Calculated properties

(010)-oriented LiMnF4 surface [P2_1/c, No. 14], 4.6 Å thick
functional: HSEsol
magnetic moment per atom: 0.7 μB per atom

(110)-oriented MnCo3B2 surface [Fmm2, No. 42], 3.6 Å thick
functional: r2SCAN
magnetic moment per atom: 1.3 μB per atom

MnCoTe2 [P-4m2, No. 115], two-dimensional crystal, 3 layers thick
functional: LDA
remark: doubtful: the cells may be in different spin or electronic states, so their differences needn't come from the stated change
magnetic moment per atom: 0.7 μB per atom

BaSrCaRuO6 [F-43m, No. 216]
functional: LDA
remark: not the ground state
magnetic moment per atom: 0.0 μB per atom

Co3PtNi2, (100)-oriented film, ~11 Å thick, indexed on the ordered crystal's axes
functional: PBEsol
magnetic moment per atom: 1.2 μB per atom

Co3Ni [P-6m2]
functional: PBEsol
magnetic moment per atom: 1.4 μB per atom

(110)-oriented Sc2IrCo surface [Fm-3m, No. 225], 4.4 Å thick
functional: PBEsol
magnetic moment per atom: 0.0 μB per atom

(100)-oriented Yb3Co surface [Pnma, No. 62], 3.6 Å thick
functional: r2SCAN+rVV10
magnetic moment per atom: 0.3 μB per atom

(010)-oriented MnPt5Ni6 surface [Cmmm, No. 65], 16.8 Å thick
functional: r2SCAN
magnetic moment per atom: 0.9 μB per atom

K2IrCl2Br4 [C2/m, No. 12]
functional: HSE06
magnetic moment per atom: 0.1 μB per atom

PbMnBr4 [P2/m, No. 10]
functional: LDA+U
magnetic moment per atom: 0.8 μB per atom

Cd4FeOTe4 [I-4, No. 82]
functional: r2SCAN
magnetic moment per atom: 0.4 μB per atom

(100)-oriented Fe5Ir surface [Cmmm, No. 65], 4.0 Å thick
functional: HSE06
magnetic moment per atom: 2.6 μB per atom

FeN4 [P-1]
functional: HSE06
magnetic moment per atom: 0.0 μB per atom

USn3 [Pm-3m]
functional: r2SCAN+SOC
remark: not the ground state; doubtful
magnetic moment per atom: 0.5 μB per atom

CrAl4, (101)-oriented film, t_film ≈ 12 Å, surface ∥ parent {215}_tet, In replacing the outermost Al
functional: HSE06
magnetic moment per atom: 0.6 μB per atom

Cr2Pd3Pt3 [Fmmm, No. 69]
functional: LDA
magnetic moment per atom: 0.6 μB per atom

U2Co3Si [P63/mmc], (10-10) surface, 4.4 Å film
functional: PBEsol
remark: doubtful
magnetic moment per atom: 0.5 μB per atom

MnTe2S6 [C2/m, No. 12], two-dimensional crystal, 2 layers thick
functional: BEEF-vdW
magnetic moment per atom: 0.3 μB per atom

Mn3Ga2Al2, (100)-oriented film, thickness: approx. 8 Å, indexing: ordered cell, substitution: Tl for outermost Al
functional: LDA
magnetic moment per atom: 1.2 μB per atom

(100)-oriented NaNpCO5 surface [Pmn2_1, No. 31], 4.9 Å thick
functional: r2SCAN
magnetic moment per atom: 0.2 μB per atom

CoNiCu2 [R-3m], (11-20) surface, 7.4 Å film
functional: HSE06
remark: doubtful: the cells may be in different spin or electronic states, so their differences needn't come from the stated change
magnetic moment per atom: 0.7 μB per atom

(11-20)-oriented MnFeCoNi surface [P3m1, No. 156], 3.7 Å thick
functional: HSE06
magnetic moment per atom: 2.5 μB per atom

(001)-oriented Na2IrO4 surface [C2/m, No. 12], 10.4 Å thick
functional: r2SCAN
magnetic moment per atom: 0.1 μB per atom